DFT results

Crystal, Symmetry, Case, Theory, Remark, Result
trigonal VZrI6, P-31m, 4 GPa, PET-OMat-S+D3(BJ) (machine-learned potential), not the ground state; without LO-TO splitting, highest phonon wavenumber at q = 0 (without LO–TO splitting) 238 1/cm
Mn2PtSn, F-43m, -, PET-OMat-S (machine-learned potential), not the ground state, C11 39.28 GPa; C12 70.73 GPa; C44 58.59 GPa
CaAu, Cmcm, -, SevenNet-l3i5 (machine-learned potential), -, softest optical mode frequency at q = 0 (negative if unstable) 53.40 1/cm
Ca2IrInN, P4/mmm, -, r2SCAN, -, a-axis lattice constant 5.129 Å; c-axis lattice parameter 3.794 Å; ρ 6.674 g cm⁻³; mean nearest-neighbor separation 2.423 Å
tetragonal IrFe4, I4/m, -, vdW-DF-C09, -, magnetization M 2.19 Bohr magnetons per atom
tetradymite (Bi2Te2S), R-3m, +1.2% shear strain between [11-20] and [0001], rev-vdW-DF2, without LO-TO splitting, highest phonon wavenumber at q = 0 (without LO–TO splitting) 191 1/cm
hexagonal Ir2Ti3Si3, P-62m, -, PBEsol, -, ΔH_f -0.78 eV/atom
orthorhombic sodium cyanide, Pnma, -, GW (G₀W₀@HSE06), -, calculated energy gap 10.62 eV
orthorhombic SnPbSeTe, Amm2, +1% biaxial strain parallel to (010), rev-vdW-DF2, -, volume per atom 30.6 Å³ per atom
tetragonal CuSrSi, I4_1md, -, PET-MAD-S 1.6 (machine-learned potential), -, softest optical mode frequency at q = 0 (negative if unstable) 101.8 1/cm
orthorhombic HgAg2SiS2Se2, Fmm2, -, HSE12s, -, volume per atom 24.3 Å³ per atom
RbAuSeS2, C2/c, -, PBEsol, -, softest optical mode frequency at q = 0 (negative if unstable) 22.57 1/cm; average high-frequency dielectric constant 6.706; polarization-averaged long-wavelength refractive index 2.590